| Formula | Symmetry | Case | Functional | Defect-free depairing current density j_dp [MA/cm²] |
|---|---|---|---|---|
| monoclinic TlBi | P2₁/m | spin-orbit: if heavy | derived from Eliashberg theory (on r2SCAN's linear response, with PBEsol's spin-orbit correction) | 29 |
| monoclinic Sc₄Te₄Se | C2/m | - | derived from Eliashberg theory (on r2SCAN's linear response, with PBEsol's spin-orbit correction) | 1 |
| orthorhombic BaWRe₂N₆ | Amm2 | spin-orbit: if heavy | derived from Eliashberg theory (on r2SCAN's linear response, with PBEsol's spin-orbit correction) | 33 |